Formula  Method  Remark  Result
Ni$_3$Sb in contact with AlGaAs$_2$(110)  r²SCAN with HSE06 band edges  this method failed its lab check  n-type barrier height 0.86 eV; p-type barrier height 0.87 eV
amorphous Y$_{0.7}$Ga$_{0.3}$O$_{1.5}$ deposited on InAs  r²SCAN with hybrid band edges  a learned potential made the glass; this method failed its lab check  conduction band offset (CBO, the insulator relative to the semiconductor) 2.841 eV; valence band offset (VBO, barrier for holes) 2.455 eV
ScIn$_3$ in contact with AlN(000-1)  r²SCAN with HSE06 band edges  this method failed its lab check  n-type barrier height 1.97 eV; p-type barrier height 3.63 eV
P63/mmc MnSb(10-11) on P-421m BaS3(100)  r²SCAN+rVV10 with HSE06 band edges  this method failed a lab check: a barrier's change between two metals on one substrate  n-type barrier height 0.91 eV; p-type barrier height 1.54 eV
Sc$_2$C(0001) [P-3m1] contact on YPO$_4$(100) [I4$_1$/amd]  r²SCAN+rVV10 with HSE06 band edges  this method failed a lab check: a barrier's change between two metals on one substrate  n-type barrier height 2.78 eV; p-type barrier height 5.09 eV
Au(111) on ZnF$_2$(110)  r²SCAN+rVV10 with HSE06 band edges  -  n-type barrier height 1.49 eV
HfAl$_3$ in contact with Ga$_2$AsP(110)  r²SCAN with HSE06 band edges  this method failed its lab check  n-type barrier height 0.89 eV; p-type barrier height 0.92 eV
CuAl(001) [C2/m] contact on SrTiO$_3$(100) [Pm-3m]  r²SCAN+rVV10 with HSE06 band edges  this method failed a lab check: a barrier's change between two metals on one substrate  n-type barrier height 0.18 eV; p-type barrier height 3.16 eV
Pm-3m TbHg(100) on P4/nmm CaHCl(001)  r²SCAN+rVV10 with HSE06 band edges  this method failed a lab check: a barrier's change between two metals on one substrate; 4f levels left out  n-type barrier height 0.43 eV; p-type barrier height 4.49 eV
RhSi in contact with InAs(100)  r²SCAN with HSE06 band edges  this method failed a lab check: a barrier's change between two contacts on one III–V crystal; this method failed a lab check: a barrier's change between two nitrides or other such compounds on Si or Ge  n-type barrier height -0.33 eV; p-type barrier height 0.58 eV
monolayer WSe$_2$ in contact with Pb(100)  r²SCAN+rVV10 with HSE06 band edges  this method failed a lab check: a barrier's change between two contacts, against spectra  n-type barrier height 0.649 eV; p-type barrier height 1.10 eV
Pt$_3$Si(10-1) [C2/m] contact on Si$_3$N$_4$(10-10) [P31c]  r²SCAN+rVV10 with HSE06 band edges  this method failed a lab check: a barrier's change between two metals on one substrate  n-type barrier height 4.37 eV; p-type barrier height 1.77 eV
Pt$_7$Cu in contact with 6H-SiC(000-1)  r²SCAN with HSE06 band edges  this method failed its lab check  n-type barrier height 0.93 eV; p-type barrier height 1.98 eV
W(111) [Pm-3n] contact on Ge$_2$Sb$_2$Te$_5$(0001) [P-3m1]  r²SCAN+rVV10 with HSE06 band edges  this method failed a lab check: a barrier's change between two metals on one substrate  n-type barrier height 0.46 eV; p-type barrier height -0.13 eV
LaPt$_2$(111) [Fd-3m] contact on MgV$_2$O$_6$(001) [C2/m]  r²SCAN+rVV10 with HSE06 band edges  this method failed a lab check: a barrier's change between two metals on one substrate  n-type barrier height 0.48 eV; p-type barrier height 3.50 eV
RuO$_2$(110) [P4$_2$/mnm] contact on YPO$_4$(110) [I4$_1$/amd]  r²SCAN+rVV10 with HSE06 band edges  this method failed a lab check: a barrier's change between two metals on one substrate  n-type barrier height 5.11 eV; p-type barrier height 2.76 eV
MoSi$_2$(001) [I4/mmm] contact on In$_2$Ge$_2$O$_7$(010) [C2/m]  r²SCAN+rVV10 with HSE06 band edges  this method failed a lab check: a barrier's change between two metals on one substrate  n-type barrier height 0.00 eV; p-type barrier height 3.87 eV
TiSb$_2$(110) [I4/mcm] contact on BaS$_3$(001) [P-42$_1$m]  r²SCAN+rVV10 with HSE06 band edges  this method failed a lab check: a barrier's change between two metals on one substrate  n-type barrier height 1.01 eV; p-type barrier height 1.45 eV
ScNiSi on Si(111)  r²SCAN with HSE06 band edges  this method failed its lab check  n-type barrier height 0.14 eV; p-type barrier height 0.98 eV
Li(110) on ZrSiO$_4$(100)  r²SCAN+rVV10 with HSE06 band edges  -  n-type barrier height 1.04 eV
Y3Si5 on 4H-SiC(0001)  r²SCAN with HSE06 band edges  this method failed its lab check  n-type barrier height 0.94 eV; p-type barrier height 2.19 eV
In in contact with CdS(0001)  r²SCAN with HSE06 band edges  this method failed a lab check: a barrier's change between two contacts on one III–V crystal; this method failed a lab check: a barrier's change between two nitrides or other such compounds on Si or Ge  n-type barrier height 0.11 eV; p-type barrier height 2.06 eV
Pd$_3$S(001) [Cmcm] contact on La$_2$SiO$_5$(010) [P2$_1$/c]  r²SCAN+rVV10 with HSE06 band edges  this method failed a lab check: a barrier's change between two metals on one substrate  n-type barrier height 3.09 eV; p-type barrier height 3.15 eV
TiSb in contact with diamond(110)  r²SCAN with HSE06 band edges  this method failed its lab check  n-type barrier height 4.30 eV; p-type barrier height 1.00 eV
Mo$_3$Ge in contact with N-terminated diamond(110)  r²SCAN with HSE06 band edges  this method failed its lab check  n-type barrier height 2.68 eV; p-type barrier height 2.61 eV
LaC$_2$ in contact with Si(100)  r²SCAN with HSE06 band edges  this method failed its lab check  n-type barrier height 0.34 eV; p-type barrier height 0.78 eV
LuSi in contact with Si(111), with segregated S  r²SCAN with HSE06 band edges  this method failed its lab check  n-type barrier height 0.51 eV; p-type barrier height 0.61 eV
Pd$_3$Sn in contact with AlN(000-1)  r²SCAN with HSE06 band edges  this method failed its lab check  n-type barrier height 3.60 eV; p-type barrier height 2.01 eV
Ni(001) on AlF$_3$(11−20)  r²SCAN+rVV10 with HSE06 band edges  -  n-type barrier height 3.00 eV
CrB in contact with c-BN(001)  r²SCAN with HSE06 band edges  this method failed its lab check  n-type barrier height 3.35 eV; p-type barrier height 2.43 eV
PdGa5 on CdS(0001)  r²SCAN with HSE06 band edges  this method failed its lab check  n-type barrier height 0.30 eV; p-type barrier height 1.87 eV
Hf$_2$S(0001) [P6$_3$/mmc] contact on Y$_2$O$_3$(110) [Ia-3]  r²SCAN+rVV10 with HSE06 band edges  this method failed a lab check: a barrier's change between two metals on one substrate  n-type barrier height 0.88 eV; p-type barrier height 4.80 eV